Simulation summary

Q: What does rev-vdW-DF2 give for an isolated sheet of graphite (carbon) (space group P6₃/mmc) (2L) (remark: doubtful: differences from other cells or methods may come from unequal k-meshes, smearings or other settings)?
A: The cleavage energy is 0.42 J/m².

Q: What does DFT-PBEsol give for a neutral hydrogen interstitial in rutile manganese difluoride (24 atoms/cell) (remark: doubtful)?
A: The maximum spin magnetic moment on a single atom is 4.049 μ_B.

Task: estimate the RPBE result for a neutral oxygen vacancy (next to 1 Hf and 1 Zr) in Hf₃ZrO₈ (space group I4̄2m) (24-atom host supercell, chemical potentials taken from the elemental phases) (remark: doubtful: it includes the strain energy of another functional's geometry).
Answer: formation energy E_f 5.71 eV

Q: What does SCAN give for Ti (space group Fm-3m)?
A: The density of states N(E) averaged over approximately E_F ± 0.2 eV is 1.534 states/eV per atom and the average v_F is 3.623 10⁵ m/s.